{"compound": "(101) surface of α-cristobalite SiO2 with 4.9 Q³ silanols/nm²", "system": "band of the skeletal bend at C bonded to Mo and O (mixed with the skeletal bend at Mo bonded to five C and O; torsion of OH bonded to Si; the 4th highest in wavenumber of 4 such; one mode per cell) at the reacting site after the step Mo(CO)6 → Mo(CO)5* + CO, cell covering 1.6 square nanometres", "method": "r2SCAN+rVV10", "remark": "not checked against measurements; the product may have lower forms; less sure, as it couples to atoms that were held", "infrared intensity (per cell, field normal to the surface) [km/mol]": 4.4}